First-principles data

TiFeSi(010) (space group Pnma), film 3.9 angstroms in thickness / HSE06 / workfunction 4.44 eV
TaNb5C3 (space group R3), neutral Ta vacancy, 36-atom cell, from the pure elements / HSE06 (remark: doubtful: it includes the strain energy of another functional's geometry) / formation enthalpy 5.92 eV
BaCaZnAs₂(110) (space group Cmc2₁), film 12.5 angstroms in thickness / HSE06 / calculated VBM–CBM gap 1.44 eV
ordered In₀.₅Ga₀.₅N (space group Cm), substitutional Zn on the In site (site 2 of 4), 1-in-8 replacement / HSE06 (remark: doubtful: it includes the strain energy of another functional's geometry) / substitution energy E_sub 1.65 eV
Bi₅SbS₄Te₅ (space group P3m1), substitutional N on the S site (site 1 of 4), 1-in-12 replacement / PET-OMat-S+D3(BJ) (machine-learned potential) / substitution energy E_sub 2.60 eV
LaAl (space group Cmcm), Ga substituting for Al (10-fold site), 1 in 16 / r2SCAN / unit-cell parameter a 9.448 Å / unit-cell edge length b 7.781 Å / length of lattice vector c 5.761 Å / mean dopant-site bond length (CN = 2) 2.753 Å / ΔV_atom/V_atom -0.401 %
Mn₂CoGa (space group F4̄3m), substitutional Pt on the Co site, 1-in-8 replacement / r2SCAN+rVV10 / substitution energy E_sub -1.33 eV
LiVF₆(100) (space group C2/m), film 11.3 angstroms in thickness / CHGNet 0.3.0+D3(BJ) (machine-learned potential) / specific surface energy 0.12 J/m2
Ge (space group P43212), Cr substituting for Ge (site 1 of 2), 1 in 48 / LDA (remark: doubtful: the run may have ended in a false, metastable or unconverged electronic or spin state) / M_tot per cell 0.000 μB / largest local magnetic moment (spin contribution) 0.000 μB
HfZrBiSb (space group P3̄m1) / LDA+SOC / density of states within about 0.4 eV of the Fermi energy 0.374 states/eV per atom
Rb₂CuF₅ (space group P4/mmm) / HSE06 / unit-cell parameter a 6.267 Å / length of lattice vector c 3.853 Å
Sn4PtS3Se7 (space group Cm), sheet, 1 layer / rVV10 / directionally averaged hole effective mass (harmonic mean) 0.537 m₀
Au₃Sn₂Sb(010) (space group C2/c), film 8.5 angstroms in thickness / r2SCAN / density of states within about 0.2 eV of the Fermi energy 0.443 states/eV per atom
CaAl2O4 (space group P21/m), Mo substituting for Ca, 1 in 4 / r2SCANh / calculated largest eigenvalue gap in the neighborhood of the Fermi level 3.218 eV / calculated energy gap between occupied and unoccupied states 3.218 eV / M_tot per cell 4 μB / largest local magnetic moment (spin contribution) 2.437 μB
marcasite-type NiSe₂(100), film 7.3 angstroms in thickness / r2SCAN / specific surface energy 0.77 J/m2
BaSrZnAs₂ (space group Cmc2₁), neutral Sr antisite on the Ba site, cell size N_atoms = 30 / HISS / calculated largest eigenvalue gap in the neighborhood of the Fermi level 1.372 eV / calculated energy gap between occupied and unoccupied states 1.372 eV
Li2BaSiTe4 (space group I-42m), (100) surface, 3.7 Å film / HSE06 / specific surface energy 0.29 J/m2
Ti₃AlIr₄Co₁₆ (space group P4̄3m) / revTPSS (remark: doubtful) / calculated VBM–CBM gap 0.00 eV
Ta₂Mo₃ (space group I4/mmm), neutral Mo antisite on the Ta site, cell size N_atoms = 25 / r2SCAN / density of states within about 0.4 eV of the Fermi energy 0.495 states/eV per atom
ordered Cd₀.₂₅Zn₀.₇₅S₀.₇₅Se₀.₂₅ (space group P3m1), neutral Zn-site vacancy (next to 4 S), cell size N_atoms = 32 / r2SCAN / mean radial shift ⟨Δr⟩ of the defect's first neighbours (negative if inward) -0.019 Å / largest displacement magnitude among host-lattice atoms 0.215 Å
YScInN₃(100) (space group P4/nmm), film 6.6 angstroms in thickness / HSE06 / ionization potential (IP) 4.22 eV
LaAsP(001) (space group P2₁/c), film 10.1 angstroms in thickness / r2SCAN / average distance from each atom to its closest neighbor 2.555 Å / slab thickness between the outermost nuclei 8.151 Å / minimum atomic pair distance r_min 2.351 Å
TiRuZn (space group I4mm), neutral Ru vacancy, 27-atom cell, from the pure elements / TM (remark: doubtful: it includes the strain energy of another functional's geometry) / formation enthalpy 2.49 eV
HfPdIn (space group P31m), substitutional Pb on the In site, 1-in-9 replacement / PBEsol / substitution energy E_sub 0.66 eV
Co2HfSi2 (space group I4/mmm), Ga substituting for Co, 1 in 10 / BLYP / density of states within about 0.4 eV of the Fermi energy 0.565 states/eV per atom
Ba₂V₃O₉ (space group P2₁) / PBEsol+DMFT / largest lasting magnetic moment of any d shell in the paramagnetic regime 0.992 μB / largest unscreened (instantaneous) d-shell local moment 1.577 μB
Co₂Pd (space group P6̄2m), neutral Co antisite on the Pd site, cell size N_atoms = 36 / r2SCAN / mean radial shift ⟨Δr⟩ of the defect's first neighbours (negative if inward) -0.057 Å / largest displacement magnitude among host-lattice atoms 0.083 Å
HfTiCoIn(110) (space group P4mm), film 8.4 angstroms in thickness / vdW-DF2 / magnetic moment per atom 0.00 μ_B/atom
LaYAu4, (101) film, about 10 Å thick / HSE06 / calculated VBM–CBM gap 0.00 eV
Co₄AgAl₅ (space group P4/mmm) / PBEsol / ΔHf -0.51 eV/atom
ordered Cs₀.₇₅Na₀.₂₅Te(010) (space group Immm), film 9.7 angstroms in thickness / HSE06 / workfunction 3.69 eV
RuCo₂Ni₂ (space group C2/m) / r2SCAN / minimum atomic pair distance r_min 2.452 Å